formula & symmetry & case & functional & remark & surface energy per unit area [J/m2] \\
\hline
Mo$_2$W$_2$Nb$_3$ & R$\bar{3}$m & (10$\bar{1}$1) slab, 7.7 Å film & HSE06 & doubtful: it includes the strain energy of another functional's geometry & 3.52 \\
SrHOBr & C2/m & (010) surface, 6.4 Å film & HISS & doubtful: it includes the strain energy of another functional's geometry & 0.42 \\
Sn$_2$CaSe$_3$ & C2/m & (0 1 0) slab, 12.7 Å film & PBEsol & - & 0.48 \\
NbPtGe & Pnma & (001) surface, 3.7 Å film & PBEsol & - & 1.86 \\